First-principles data

Within DFT-r2SCAN, an In atom (bonded to 6 O; 3.77 Å from the defect) at interstitial H (charge -1; as H on metal; nearest metals Zn at 1.6 Å, Ga at 2.4 Å, Ga at 2.6 Å, Zn at 3.3 Å and Zn at 3.4 Å) in amorphous InGaZnO4 (cooled at 270 K/ps) (remark: such values missed their lab check, which had only other elements; a learned potential made the glass; usually not the lowest form at this charge; includes a lasting rearrangement of the glass) is found to have a quadrupole coupling C_Q of ¹¹⁵In of 171 MHz and a field-gradient asymmetry η of 0.81.